First-principles data

- FrICl2 (R-3m), Br substituting for I, 1 in 8: PBEsol computed widest gap near the Fermi level 2.079 eV, computed gap between filled and empty levels 2.079 eV
- TiPdGe (P-62m), substitutional Hf impurity at the Ti site, dopant: Hf, 16.7%: r2SCAN density of states within about 0.4 eV of the Fermi level 0.537 states/eV per atom
- Sr2CN2F2 (P-3m1), (11-20) surface, 10.0 Å film: PBEsol ionization energy 4.04 eV
- MoRu₂Ni (P4/mmm): r2SCAN density of states within about 0.4 eV of the Fermi level 0.765 states/eV per atom